{"formula": "magnesium sulfide", "sg": "P4₂/mnm, #136", "xc": "PET-OMAD-S+D3(BJ) (machine-learned potential)", "formation energy from the elements [eV/atom]": -1.47, "experimental value": "MgS (Fm-3m): formation enthalpy = -351.6 kJ/mol (298 K)"}
{"formula": "Ag2CuGeSe2Te2", "sg": "P1", "xc": "r²SCAN", "remark": "doubtful: it includes the strain energy of another functional's geometry", "formation energy from the elements [eV/atom]": -0.11}
{"formula": "Ti₂F₃Br₃", "sg": "Amm2, #38", "xc": "HSE06+D3(BJ)", "remark": "doubtful: it includes the strain energy of another functional's geometry", "formation energy from the elements [eV/atom]": -2.35}
{"formula": "Zr₂IrPd₃Si₄", "sg": "P4̄m2, #115", "xc": "GGA-PBEsol", "formation energy from the elements [eV/atom]": -0.85}
{"formula": "La2Co2SiGeP2", "sg": "P21/m", "case": "spins ferromagnetic", "xc": "HSE", "remark": "doubtful: it includes the strain energy of another functional's geometry", "formation energy from the elements [eV/atom]": -0.87}
{"formula": "NaAg₂LaP₂", "sg": "P3̄m1, #164", "xc": "PET-OMAD-S (machine-learned potential)", "formation energy from the elements [eV/atom]": -0.67}
{"formula": "CrPd₅Cu₂", "sg": "I4/mmm, #139", "xc": "BEEF-vdW", "remark": "not the ground state", "formation energy from the elements [eV/atom]": -0.09}
{"formula": "Ba₂GaNbO₆", "sg": "Fm3̄m, #225", "xc": "GGA-PBEsol", "formation energy from the elements [eV/atom]": -2.82}
{"formula": "Cu₂B₂S₃Se", "sg": "Pc, #7", "xc": "PET-OMAD-S (machine-learned potential)", "formation energy from the elements [eV/atom]": -0.35}
{"formula": "Ti₃TaNb₂GeSi₂", "sg": "Cm, #8", "xc": "HSE", "remark": "doubtful: it includes the strain energy of another functional's geometry", "formation energy from the elements [eV/atom]": -0.71}
{"formula": "WMo₂S₄Te₂", "sg": "P3m1, #156", "xc": "r2SCAN+D3(BJ)", "formation energy from the elements [eV/atom]": -0.69}
{"formula": "Hf₄NbC₅", "sg": "I4/m, #87", "xc": "r²SCAN", "formation energy from the elements [eV/atom]": -1.07}